Calculated properties

Task: estimate the DFT (PBEsol) result for ZrVCSi in R3m.
Answer: enthalpy of formation -0.54 eV atom⁻¹

Task: estimate the rev-vdW-DF2 result for PtNiGeSi in Pmn2_1 (remark: doubtful: it includes the strain energy of another functional's geometry).
Answer: enthalpy of formation -0.47 eV atom⁻¹

Q: What does DFT (PBE) give for RuCoNi2 in C2/m?
A: The enthalpy of formation is 0.15 eV atom⁻¹.

Task: estimate the RPBE+D3 result for Hg2ZnTe3 in C2.
Answer: enthalpy of formation -0.16 eV atom⁻¹

Q: What does DFT (PBE) give for Co3Ag in Pmmm (remark: doubtful: it includes the strain energy of another functional's geometry)?
A: The enthalpy of formation is 0.30 eV atom⁻¹.

Task: estimate the PET-MAD-S 1.6 (machine-learned potential) result for HfTiNbN3 in Imm2.
Answer: enthalpy of formation -1.69 eV atom⁻¹

Q: What does DFT (LDA) give for AuInO2 in R-3m?
A: The enthalpy of formation is -1.21 eV atom⁻¹.

Q: What does DFT (PBEsol) give for YIn2GaO6 in R3?
A: The enthalpy of formation is -2.20 eV atom⁻¹.

Q: What does MS2 give for Sr2SbNbO6 in P4/mmm (remark: doubtful: it includes the strain energy of another functional's geometry)?
A: The enthalpy of formation is -2.46 eV atom⁻¹.

Task: estimate the DFT (PBE) result for LiZnAlF6 in P312.
Answer: enthalpy of formation -2.96 eV atom⁻¹

Q: What does optB86b-vdW give for Sn3SiC4 in P-43m?
A: The enthalpy of formation is 0.53 eV atom⁻¹.

Q: What does DFT (LDA) give for Sn2GeSiTe8 in P-42m?
A: The enthalpy of formation is 0.07 eV atom⁻¹.

Q: What does DFT (LDA) give for WP in P-6m2?
A: The enthalpy of formation is -0.52 eV atom⁻¹.

Q: What does DFT (PBE) give for InNbO4 in P2_1/c?
A: The enthalpy of formation is -2.12 eV atom⁻¹.

Task: estimate the DFT (PBEsol) result for In3Sb3P4As2 in Cm (remark: doubtful: it includes the strain energy of another functional's geometry).
Answer: enthalpy of formation 0.14 eV atom⁻¹

Q: What does MACE-MPA-0 (machine-learned potential) give for Sr3Hf2TaO9 in P4/mmm?
A: The enthalpy of formation is -3.36 eV atom⁻¹.

Task: estimate the MS2 result for In2Ga5As7 in Cm (Cm chemical order, 38% hetero-pairs) (remark: doubtful: it includes the strain energy of another functional's geometry).
Answer: enthalpy of formation -0.29 eV atom⁻¹

Task: estimate the DFT (PBE) result for AlVO4 in I-4m2.
Answer: enthalpy of formation -2.52 eV atom⁻¹

Task: estimate the DFT (PBE) result for ScAlGaN3 in P3m1.
Answer: enthalpy of formation -1.17 eV atom⁻¹

Q: What does PET-OMat-S (machine-learned potential) give for Cs2Ge2Cl3Br3 in P-4m2?
A: The enthalpy of formation is -1.36 eV atom⁻¹.

Q: What does r2SCAN+rVV10 give for Sn2HfSiO8 in P2?
A: The enthalpy of formation is -2.57 eV atom⁻¹.

Q: What does r2SCAN+D3(BJ) give for BeZnSeTe in Pmm2 (remark: doubtful: it includes the strain energy of another functional's geometry)?
A: The enthalpy of formation is -0.43 eV atom⁻¹.

Q: What does DFT (r2SCAN) give for Ba2SrTi3O9 in Pmm2?
A: The enthalpy of formation is -3.42 eV atom⁻¹.

Q: What does r2SCAN+D3(BJ) give for Cs2S3 in Cmc2_1 (remark: doubtful: it includes the strain energy of another functional's geometry)?
A: The enthalpy of formation is -1.08 eV atom⁻¹.

Q: What does DFT (PBEsol) give for Cs2CdPbI6 in Fm-3m?
A: The enthalpy of formation is -1.14 eV atom⁻¹.

Q: What does PET-OMat-S (machine-learned potential) give for Pb3SnC2 in P-3m1 (remark: doubtful: it relaxed to a cell whose proportions differ from the given one's by over 8%)?
A: The enthalpy of formation is 0.86 eV atom⁻¹.

Task: estimate the AM05 result for MoC2 in P6_222.
Answer: enthalpy of formation 1.13 eV atom⁻¹

Task: estimate the WC result for Ni2Ge in Pnma (remark: doubtful: it includes the strain energy of another functional's geometry).
Answer: enthalpy of formation -0.34 eV atom⁻¹
As measured, it has a formation enthalpy of -26.3 kcal/mol, or -0.38 eV/atom (298 K).

Task: estimate the DFT (PBEsol) result for CsCl-type NiBe.
Answer: enthalpy of formation -0.48 eV atom⁻¹

Task: estimate the DFT (PBEsol) result for ordered MgTe0.25Se0.75 in R3m.
Answer: enthalpy of formation -1.10 eV atom⁻¹

Task: estimate the PBEsol+D3 result for SnO2 in P6222 (remark: doubtful: it includes the strain energy of another functional's geometry).
Answer: enthalpy of formation -1.09 eV atom⁻¹
Experimentally, SnO2 (rutile, P42/mnm) has a formation enthalpy of -138.8 kcal/mol.

Q: What does DFT (PBEsol) give for MgGeZn2O4 in Cm?
A: The enthalpy of formation is -1.61 eV atom⁻¹.